Computed values

- Au3Pt, slab model of the (110) surface, approximately 8 Å thick, {100} in cubic notation, with iron replacing the outermost gold: DFT (LDA) vacuum work function 4.37 eV
- InY3S (100) surface in Cmcm, 5.8 Å slab: DFT-PBEsol vacuum work function 2.95 eV